{"compound": "Rb2CuGeCl5", "space_group": "Cmc2_1, No. 36", "method": "r²SCAN+rVV10", "m_e* along a [m_0]": 0.33, "electron m* (∥ c) [m_0]": 2.2}
{"compound": "Rb2USi4O12", "space_group": "P-1", "method": "r²SCAN", "elastic stiffness constant C24 [GPa]": -6.0, "elastic stiffness constant C25 [GPa]": 1.4, "elastic stiffness constant C26 [GPa]": -16.2, "elastic stiffness constant C34 [GPa]": 12.9, "elastic stiffness constant C35 [GPa]": 15.3, "elastic stiffness constant C36 [GPa]": -5.8}
{"compound": "Gd3CBr5", "space_group": "P-1", "method": "r²SCAN+rVV10", "calculated min. direct gap [eV]": 0.63}
{"compound": "RuOF2", "space_group": "Pca2_1, No. 29", "method": "r²SCAN+rVV10", "largest on-site spin moment (sphere-integrated) [Bohr magnetons]": 0.92, "average spin splitting within 1 eV below the valence band maximum [eV]": 0.008, "average spin splitting in the lowest 1 eV of unoccupied states [eV]": 0.005, "altermagnetic stabilisation energy, min E_other − min E_AM [meV per magnetic atom]": -0.1}
{"compound": "RbPuBr6", "space_group": "C2/m, No. 12", "method": "r²SCAN+rVV10", "absolute value of the spin moment μ_S at the Pu site (SOC included) [Bohr magnetons]": 3.24}
{"compound": "C6H18I4N2Pb", "space_group": "P2_1/c, No. 14", "method": "r²SCAN+rVV10 shifted to the HSE06 gap", "refractive index n at 589 nm for polarisation normal to (100)": 2.06, "n_b(589 nm)": 2.13, "refractive index along the c axis at 589 nm": 2.15}
{"compound": "Sc4Zr3TaN8", "space_group": "R-3m, No. 166", "method": "r²SCAN", "interband contribution to ε_2 at 0.5 eV": 26, "interband contribution to ε_2 at 0.75 eV": 9.2, "interband contribution to ε_2 at 1 eV": 17, "interband contribution to ε_2 at 1.25 eV": 7.5, "interband contribution to ε_2 at 1.5 eV": 3.8, "interband contribution to ε_2 at 2 eV": 1.3}
{"compound": "Y2CuO4", "space_group": "Cmce", "method": "r²SCAN", "electron DOS effective mass [m_0]": 3.8, "effective conduction band density of states (300 K) [cm⁻³]": 1.8e+20, "energy offset of the next same-spin conduction band [eV]": 4.10, "hole effective mass [m_0]": 0.72, "density of states effective mass of holes [m_0]": 2.9, "effective density of states for holes at room temperature [cm⁻³]": 1.2e+20}
{"compound": "MoH5C9O3F3", "space_group": "P1, No. 1", "method": "r²SCAN+rVV10", "2p orbital population per O atom (occupied states)": 4.4, "mean energy of the filled oxygen 2p states measured from the valence band edge [eV]": -6.00, "2p orbital population per F atom (occupied states)": 5.4, "mean energy of the filled fluorine 2p states measured from the valence band edge [eV]": -5.79}
{"compound": "Ta3W", "space_group": "P4/mmm", "method": "r²SCAN", "400–700 nm absorption cross section per volume of a sphere in water in the small-particle limit [μm²/μm³]": 15, "700–1350 nm absorption cross section per volume of a sphere in water in the small-particle limit [μm²/μm³]": 5.8}
{"compound": "Pd3In2As", "space_group": "Cmcm", "method": "r²SCAN", "electronic density of states at the Fermi level N(E_F) [per eV per atom]": 0.48}
{"compound": "V4Mn3Ni", "space_group": "Pmmm, No. 47", "method": "r²SCAN", "average volume of vanadium atoms by Bader partitioning [Å³]": 11.2, "average volume of manganese atoms by Bader partitioning [Å³]": 14.6, "average volume of nickel atoms by Bader partitioning [Å³]": 15.0}